We ran r²SCAN on the (21-31) face of CaHf3B8 (No. 191) and found that its surface energy γ is 2.8 J/m².

When the (0001) surface of ScInO3 (R3c) is calculated with r²SCAN, the surface energy γ is 1.6 J/m².

We ran r²SCAN on the (10-12) face of AlHf4N3 (No. 194) and found that its surface energy γ is 2.1 J/m².

We ran r2SCAN+rVV10 on the (11-20) surface of NaPrGeTeS2 (P3m1) and found that its surface energy γ is 0.8 J/m².

We ran r2SCAN+rVV10 on the (211) face of Rb16PdGe7Cl46 (No. 139) and found that its surface energy γ is 0.3 J/m².

When the (10-11) face of Bi3Rh3O11 (No. 164) is calculated with r²SCAN, the surface energy γ is 0.9 J/m².

We ran r²SCAN on the (130) face of CaAlTiN3 (No. 63) (remark: perhaps lowered by a distortion) and found that its surface energy γ is 0.9 J/m².

We ran r2SCAN+rVV10 on the (203) face of Sb2Te3 (No. 62) (remark: perhaps lowered by a distortion) and found that its surface energy γ is 0.2 J/m².

When the (20-1) surface of Ag2Ga2TeS3 (C2) is calculated with r²SCAN, the surface energy γ is 0.4 J/m².

We ran r²SCAN on the (112) surface of CaZn2In2 (I4/mmm) and found that its surface energy γ is 0.7 J/m².

When the (102) surface of CaSiN2 (I-42d) is calculated with r²SCAN, the surface energy γ is 1.9 J/m².

When the (102) face of Li2BaW2O8 (No. 14) is calculated with r²SCAN, the surface energy γ is 0.3 J/m².

When the (001) surface of Pd3Se4 (C2/m) is calculated with LDA, the surface energy γ is 0.6 J/m².

We ran r2SCAN+rVV10 on the (011) face of CsCdTe2 (No. 14) and found that its surface energy γ is 0.1 J/m².

When the (10-2) face of Li8Al16Nb5V3N32 (No. 1) is calculated with r²SCAN (remark: may be polar), the surface energy γ is 1.9 J/m².

We ran r2SCAN+U on the (110) surface of tetragonal WO3 (P4/ncc) (remark: perhaps lowered by a distortion) and found that its surface energy γ is 0.7 J/m².

We ran r²SCAN on the (210) face of Ni2FeO4 (No. 227) and found that its surface energy γ is 1.6 J/m².

When the (221) face of WTc3 (No. 131) is calculated with r²SCAN, the surface energy γ is 3.1 J/m².

We ran r²SCAN on the (0001) face of Ga2Al4O9 (No. 165) and found that its surface energy γ is 1.5 J/m².

We ran r2SCAN+rVV10 on the (3-2-12) face of Sr4Ga8Ge15 (No. 146) and found that its surface energy γ is 0.9 J/m².

When the (10-14) face of NdCu2BS4 (No. 152) is calculated with r²SCAN, the surface energy γ is 0.6 J/m².

When the (110) surface of ZnSbAsO4 (Pbam) is calculated with r2SCAN+rVV10, the surface energy γ is 0.5 J/m².

When the (10-1) face of Ag3Cu8AuO6 (No. 12) is calculated with r2SCAN+U (remark: may be polar), the surface energy γ is 0.7 J/m².

When the (20-21) surface of ScAl3Se6 (P-31c) is calculated with r²SCAN, the surface energy γ is 0.4 J/m².